Zr3AlC4 in Pm-3m
functional: r2SCAN
compression modulus: 213 GPa

anti-La2O3-type Mg3Sb2, temperature: 300
functional: r2SCAN+rVV10
lattice thermal conductivity κ_L in the c direction at 300 K from the phonon BTE with the r2SCAN functional: 1.60 W/(m·K)
measured: thermal conductivity 1.4 W/(m K) (300 K, lattice part, undoped p-type, approximate)

Ag2CdSiTe3S in Cm
functional: r2SCAN+rVV10
highest AO figure of merit for longitudinal acoustic waves: 20.28 10⁻¹⁵ s³/kg
max. Brillouin FOM (n⁷p²/ρv): 606.3 10⁻⁹ m² s/kg
mean refractive index change per unit pressure: 2.44 10⁻³ per GPa
maximum stress-optic coefficient: 77.9 per TPa

Cd3Te2S in Cc, #9, temperature: 300
functional: r2SCAN
lattice thermal conductivity κ_L in the c direction at 300 K from the phonon BTE with the r2SCAN functional: 3.86 W/(m·K)

C49 titanium disilicide, gap: HSE06
functional: an index that was given by hand
remark: with an index that was given by hand
best focus (BF) difference between two pitches on the photomask: 7.6 nm
film thickness required to reach an optical density of 3 at 193 nm: 38 nm
photomask dense-line image contrast: 92.6 %
193 nm refractive index (RI) of the film: 1.87
film k at 193 nm: 2.80

Sc4CO in Imma, #74
functional: r2SCAN
r2SCAN London penetration depth λ_L in the clean limit, including any SOC correction: 79 nm
clean-limit coherence length (r2SCAN, with any SOC correction): 2630 nm
λ_ep⟨(ħω)²⟩ in r²SCAN, including any correction for spin–orbit coupling: 410 meV²
ω_log (r2SCAN, with any SOC correction): 30.0 meV

Y6As5 in C2/m, #12
functional: PBEsol
formation energy from the elements: -1.44 eV atom⁻¹

wolframite indium tantalate in P2/c, #13
functional: HSE06
computed energy band gap: 5.37 eV

Sc6Te2S in P21/c
functional: r2SCAN
compression modulus: 69 GPa

Ca(BrO3)2·H2O in P21/c, #14
functional: r2SCAN0
total magnetic moment per atom: 0.00 μ_B/atom

Tl5Hg2Te5 in C2/m, #12
functional: r2SCAN+rVV10
formation energy from the elements: -0.25 eV atom⁻¹

Ga3AlN4 in Pmn21, (010) surface
functional: r2SCAN
specific surface energy: 1.89 J m-2

Fe5Ir3 in Cmmm, #65
functional: r2SCAN
V/N: 13.2 Å³/atom

SrAlTaO5 in C2/c, #15
functional: r2SCAN with the gap of HSE06, with independent particles
largest principal refractive index in the long-wavelength limit: 1.88
E_0 (Wemple-DiDomenico model): 9.6 eV

Sr3CdO4 in Pm-3m, #221
functional: r2SCAN+rVV10
shear modulus: 62 GPa
Young's modulus: 155 GPa

V2ReC(0001) surface in P63/mmc, #194
functional: r2SCAN
specific surface energy: 2.95 J m-2